Formula  Space group  Method  Mean atomic volume [Å³ per atom]
zinc-blende GeC  F-43m  HSE06  12